DFT results

DFT-PBE gives tin-site gallium (GaSn) (8-fold site) in Ba-Sn compound Ba5Sn3 (Fmmm, no. 69) (1 out of 12) a density of states within about 0.4 eV of the Fermi level of 0.682 states/eV per atom.

revPBE predicts that neutral antisite aluminum on the cobalt sublattice (AlCo) in Co-Ag-Al compound CoAgAl2 (P4/mmm, no. 123) (biaxially strained by -2.4% in the (001) plane (ordered-cell indices), supercell of 32 atoms) (remark: doubtful) has a net spin moment of the cell of 1.426 μB.